Mn3Ge in Pm-3m (under +3% shear between [001] and [110]) was studied in mBEEF, where its net magnetic moment equals 1.77 μB per atom. Measurements on unstrained Mn3Ge (D0_22, I4/mmm) find a saturation moment per atom of 0.23 μB (298 K, composition Mn3.4Ge).

Within r²SCAN, GeSiO4 in Fdd2 (+3% axial strain along [001] at fixed cross-section) is found to have a mean electron effective mass of 0.49 electron masses.

Within PET-OMAD-S (machine-learned potential), Sn2BiPSe5 in Cmc2_1 is found to have a formation energy of -0.19 eV per atom.

Within PBEsol, HfSiC2 in R3m (under uniaxial strain of +1.5% in the [0001] direction) is found to have an onset of strong absorption (10 per μm) of 1.645 eV, a reflectance at 589 nm of 37.42 %, a refractive index at 589 nm of 3.815, an extinction coefficient at 589 nm of 1.096, a refractive index at 193 nm of 2.206 and an extinction coefficient at 193 nm of 2.107.